The (100) facet of Ga5N2P2As [Imm2] (5.5 Å thin film) was studied in PET-MAD-S 1.6+D3(BJ) (machine-learned potential), where its surface energy equals 1.16 J/m2. C_N in MnN4H8Cl2 [C2/m] (1/12 substitution) was studied in SevenNet-0 (machine-learned potential), where its substitution energy equals 0.53 eV. Within mBEEF, an isolated sheet of TaSe2H [R3m] (3 layers thick) (remark: doubtful) is found to have an electron affinity of 3.94 eV. Within HSEsol, Ti4AlCNO [Imm2] is found to have a calculated band gap of 0.00 eV. Within AM05, Sr2GeO4 [I4/mmm] (remark: doubtful) is found to have a hole mass (harmonic mean over directions) of 1.331 m_e. Ti5Ge2Bi [Fmmm] was studied in r2SCAN-L, where its density of states within about 0.4 eV of the Fermi level equals 1.038 states/eV per atom. The (100) facet of Ga6PAs5 [C2] (11.9 Å thin film) was studied in DFT-PBEsol, where its surface energy equals 0.69 J/m2. Neutral V_La (3-fold site) in La8Ge5Sb [I-4] (supercell size: 28 atoms, reference: pure elements) was studied in PET-OMat-S (machine-learned potential), where its formation energy equals 2.64 eV. Within DFT-HSE06, the (001) facet of PtSi2 [Pnnm] (12.5 Å thin film) is found to have a work function of 4.82 eV. Within r2SCAN+rVV10, GaNi4Zr2Sb [C2/m] is found to have a density of states within about 0.4 eV of the Fermi level of 0.501 states/eV per atom. Ti_Al (next to 1 N) in Al6C3N2 [R-3m] (1/24 substitution) was studied in vdW-DF-cx (remark: doubtful: it includes the strain energy of another functional's geometry), where its substitution energy equals 0.13 eV. A sheet of MgI2 [R-3m] (3 layers) was studied in r2SCAN+D3(BJ), where its ionization energy equals 6.71 eV. Within r2SCAN+D3(BJ)+SOC, Cd3Hg2ZnSe6 [Pm] is found to have a calculated widest gap near the Fermi level of 0.341 eV and a calculated gap between filled and empty levels of 0.341 eV. The (110) facet of Al5Ni4Ru [P4/mmm] (4.1 Å thin film) was studied in r2SCAN+rVV10, where its surface energy equals 2.17 J/m2. Within DFT-r2SCAN, the (100) surface of Cd2SnSiP4 [I-4] (8.6 Å film) is found to have an ionization energy of 5.18 eV. Within vdW-DF-cx, Mo substituting for W (next to 8 Nb) in TaNb3W4 [Pmmm] (12.5% Mo) is found to have a density of states within about 0.4 eV of the Fermi level of 0.689 states/eV per atom. Within DFT-r2SCAN, the (11-20) surface of YHf2N3 [P-3m1] (8.1 Å film) is found to have a surface energy of 2.62 J/m2. Within HISS, the (110) facet of Sn3RhCa3 [C2/m] (8.4 Å thin film) (remark: doubtful: it includes the strain energy of another functional's geometry) is found to have a surface energy of 0.84 J/m2. The (11-20) facet of CaBaAs2 [P-6m2] (11.8 Å thin film) was studied in DFT-HSE06, where its calculated band gap equals 0.25 eV. The (100) facet of D022 Ni3Ta (3.6 Å thin film) was studied in DFT-HSE06, where its work function equals 4.49 eV. Within DFT-PBEsol, neutral V_Bi (site 1 of 2) in Bi2MnGeS6 [R3] (supercell size: 30 atoms, reference: pure elements) (remark: not the ground state) is found to have a formation energy of 1.75 eV. Ru2HoSi2 [I4/mmm] was studied in DFT-HSE06, where its calculated band gap equals 0.00 eV. CdPb5Se6 [C2/m] was studied in optPBE-vdW (remark: doubtful: it includes the strain energy of another functional's geometry), where its formation energy equals -0.58 eV/atom. Within DFT-PBEsol, a neutral B vacancy in La5B2N4O2 [P-1] (26-atom cell) (remark: doubtful: it relaxed to a cell whose proportions differ from the given one's by over 8%) is found to have a density of states within about 0.4 eV of the Fermi level of 0.235 states/eV per atom. The (110) facet of GaCu2AgS4 [Pmn2_1] (9.7 Å thin film) was studied in DFT (LDA), where its density of states within about 0.2 eV of the Fermi level equals 0.698 states/eV per atom. InAl3N4 [R3m] was studied in DFT-HSE06, where its formation energy equals -1.00 eV/atom. The (010) facet of Ni5Mn [Cmmm] (10.5 Å thin film) was studied in HSEsol (remark: doubtful), where its work function equals 4.49 eV. The (100) facet of NiHfSi2 [P4/nmm] (14.6 Å thin film) was studied in DFT-r2SCAN, where its surface energy equals 2.05 J/m2. The (010) facet of Sn2AgNi3Sb [Cm] (8.2 Å thin film) was studied in DFT-HSE06, where its calculated band gap equals 0.00 eV. In experiments on PbCa (P4/mmm), the formation enthalpy is -28.6 kcal/mol (298 K). Within DFT (LDA), PbCa [P4/mmm] (remark: doubtful: it includes the strain energy of another functional's geometry) is found to have a formation energy of -0.62 eV/atom. Within BEEF-vdW, the (100) facet of SnLaSe [P4/nmm] (16.7 Å thin film) is found to have a work function of 3.91 eV. The (10-10) facet of InAu3Sc2 [P-3m1] (8.2 Å thin film) was studied in DFT-r2SCAN, where its mean distance to the nearest neighbour equals 2.786 Å, its distance between the film's outermost nuclei equals 6.500 Å and its shortest distance between two atoms equals 2.712 Å.